Calculated properties

- tetragonal dititanium nitride (P42/mnm), indium diffusion by exchange with a vacancy, on Ti's site, paired with a vacancy of Ti: PBEsol on r²SCAN geometries (remark: not checked against measurements; activation energies built on it missed their lab check) activation energy for migration in the [001] direction 2.43 eV, upper bound on the migration barrier for three-dimensional diffusion 3.04 eV, E_saddle,max (solute hops) − E_min (solute–vacancy pair) 0.67 eV
- transition state of the gas-phase ligand exchange Ir(Me-amd)(CO)2 + AlCl3 → IrCl(CO)2 + Al(Me-amd)Cl2, singlet path, step 1 of 2; Me-amd: N,N'-dimethylacetamidinate: ωB97X-D3(BJ) iridium–nitrogen distance for the bond that the reaction cleaves 2.09 Å, Mayer bond order for the iridium–nitrogen bond that undergoes cleavage in the reaction 0.57, aluminum–chlorine distance for the bond that the reaction cleaves 2.17 Å, Mayer bond order for the aluminum–chlorine bond that undergoes cleavage in the reaction 0.87, r_Ir–Cl (bond formed during the reaction) 2.59 Å, Ir-Cl MBO (bond formed on reaction) 0.32
- gallium arsenide, hydrogen-vacancy pair (H_i–V_As), net spin 0 μB at charge 0 and 1 μB at charge -1, in a metastable form at charge 0 and -1: r2SCAN meta-GGA (remark: one charge is never the lowest (negative U); such values missed their lab check) Franck–Condon shift d_FC in charge state 0, from the geometry of charge state -1 0.36 eV, S (q = 0, from the q = -1 geometry) 31, energy of the effective phonon mode at charge 0, 1D configuration coordinate for the 0/-1 transition 11 meV, energy of the effective phonon mode at charge -1, 1D configuration coordinate for the 0/-1 transition 12 meV, PL band width W(0 K) for hole capture by the -1 state 0.12 eV
- P on Cl's site in free-standing monolayer BiOCl: r²SCAN+rVV10 (remark: a further charge may be stable) lowest-energy charge state for a mid-gap Fermi level 2 e
- amorphous oxide of Ga and Zn in the atomic ratio 1:5, Zn atom (bonded to 4 O; 3.85 Å from the defect) at an O vacancy (charge +2; the missing O was bonded to 2 Ga and 1 Zn; nearest metals Ga at 1.9 Å, Zn at 2.2 Å, Zn at 3.3 Å, Zn at 3.5 Å and Zn at 3.5 Å): r2SCAN meta-GGA (remark: not checked against measurements; a learned potential made the glass; includes a lasting rearrangement of the glass; without the cell's charged background, about 0.2 eV higher per unit of positive charge; with the core hole its sign may differ) initial-state Zn 1s core-level binding energy shift relative to the Zn average in the defect-free film 0.42 eV, initial-state Zn 1s core-level binding energy shift relative to the same atom in the defect-free structure 0.50 eV
- β-Si3N4(0001) surface terminated with 6.0 NH2 and 6.0 NH per nm², band of the symmetric Si-N stretch of NH bonded to two Si (mixed with the symmetric Si-C stretch of CH3 bonded to Si; rock of CH3 bonded to Si; one mode per cell) at the reacting site after the step N-H* + SiMe2(NMe2)2 → N-SiMe2(NMe2)* + HNMe2, 1.5 nm² cell: DFT (PBEsol) (remark: such values missed their lab check in r2SCAN+rVV10; the product may have lower forms; less sure, as it couples to atoms that were held) harmonic wavenumber 686 cm-1
- the gas-phase dissociative electron attachment e⁻ + BCl2(Me-amd) → BCl2 + Me-amd⁻, Me-amd: N,N'-dimethylacetamidinato: CCSD(T)//ωB97X-D3(BJ) (remark: not checked against measurements) thermochemical threshold at 0 K 3.60 eV
- all-amorphous ZrO2-on-SiO2 stack, Si atom (bonded to 4 O at 1.61 to 1.64 Å; 3.5 Å from the defect's centre; 2.4 Å into the amorphous SiO2 from the interface) at interstitial H (charge +1; 2.0 Å into the amorphous SiO2 from the interface) in a stack: PBEsol ΔSCF on HSE06 geometries (remark: atoms' shifts narrowly missed their lab check; one small model of the interface; the frozen core made Si's shifts 12% too large in test molecules) Si 2p core-level shift relative to the same atom in the defect-free structure 0.14 eV, initial-state contribution to the Si 2p core-level shift relative to the same atom without the defect 0.12 eV, final-state component of the Si 2p CLS vs. the same atom in the defect-free cell 0.02 eV
- zircon-type hafnium silicate, vacancy-silicon pair (V_Hf–Si_Hf), charge -1, spin 1/2, about C1 symmetry, nucleus: Hf with 8 O at 2.08 to 2.30 Å, 4.24 Å from the atom with the most spin: HSE06 hybrid DFT (remark: the isotropic part lacks core polarization) isotropic component of the ¹⁷⁷Hf hyperfine tensor -1.36 MHz, dipolar ¹⁷⁷Hf hyperfine coupling constant T (A∥ = a_iso + 2T) 0.13 MHz
- A-lanthanum oxide, vacancy-hafnium pair (V_O–Hf_La), charge -2, spin 3/2, on the O site with 4 La at a mean 2.39 Å, about C3v symmetry, nucleus: O with 4 La at 2.35 to 2.48 Å, 5.89 Å from the atom with the most spin: r²SCAN on HSE06 geometries (remark: the ground state is unsure) ¹⁷O NQCC -0.66 MHz, spin density integrated over the atom's Voronoi cell 0.006 electrons
- CCH2CC(O)O* on Ir(100): rev-vdW-DF2 q_Bader(ads) -0.92 e, work function change upon adsorption at one adsorbate per 1.19 nm² 0.10 eV, highest unscaled harmonic adsorbate frequency ω_max 2964 cm-1
- the aqueous cleavage of the Ga-P bond of Ga(OH)2(H2O)-PH2 (a cluster model of GaP) by H3PO4, no further explicit waters, etchant at 1 mol/L, a path on which the metal first binds the new group: LC-ωPBE-D3(BJ)/SMD//B3LYP-D4 (remark: this method missed its lab check; includes the metal's uptake of water; the metal may hold too few waters) Gibbs free energy of association of the separated reactants into the reactant complex at 25 °C -33.8 kJ/mol, activation free energy ΔG‡ from the isolated reactants to TS1 at 25 °C (H transfer with formation of the Ga-O bond) -15.3 kJ/mol, G(first intermediate) − G(separated reactants) at 25 °C (intermediate with the bond intact and a new non-water group on the metal) -46.8 kJ/mol, G_rel of the 2nd TS (3 H transfers, T = 25 °C, zero at isolated reactants) 0.6 kJ/mol, Gibbs free energy of the second intermediate (bond intact, new non-water ligand on the metal) relative to the separated reactants at 25 °C -42.8 kJ/mol, ΔG_PC relative to isolated reactants (T = 25 °C) -34.9 kJ/mol